Computed values

Formula; Space group; System; Functional; Remark; Calculated band gap [eV]; experiment
Cs2RbTlF4; P2/m; -; PBEsol+D3(BJ); -; 3.86; -
Al₇N₃Sb₄; No. 146; using the Ga₇N₃Sb₄ cell parameters; AM05; -; 0.61; -
Bi3SbSi2O10; P1; -; GW (G0W0@PBEsol); -; 3.78; -
CaSc₂ZrO₆; No. 146; -; HSE06; -; 6.14; -
Pb₃SnS₄; No. 12; -; HSE06; -; 0.51; -
Ag₂HgGeSSe₃; No. 8; (001)-plane biaxial strain: -0.5%; LDA; doubtful: the gap is so narrow that the bands may be crossed or inverted; 0.02; -
HfRuFeAl; F-43m; -; HSE06; -; 0.00; -
KLaSe2; R-3m; on the lattice of KSmSe2; PBEsol; -; 1.99; -
MoRh; P4/mmm; -; PBEsol+DMFT; -; 0.00; MoRh (phase not stated): band gap 0 eV (a metal, no gap)
ZrV₃C₄; No. 221; using the ZrTa₃C₄ cell parameters; HISS+SOC; -; 0.00; -
Cd₅S₃Se₂; No. 119; under uniaxial strain of +2% in the [001] direction, other dimensions fixed; HSE06; -; 1.66; -
NbSiP; P4/nmm; -; r2SCAN+SOC; -; 0.00; -
L10 CoFe; P4/mmm; -; PBEsol+DMFT; -; 0.00; CoFe (phase not stated): band gap 0 eV (metallic, no gap)
Y₂NiSi; No. 38; -; HSE06; -; 0.00; -
Au3NbSe2Te2; Cmm2; -; HSE06; -; 1.49; -
In₃AlSb₂As₂; No. 160; (0001)-plane biaxial strain: +1.2%; optB86b-vdW; -; 0.00; -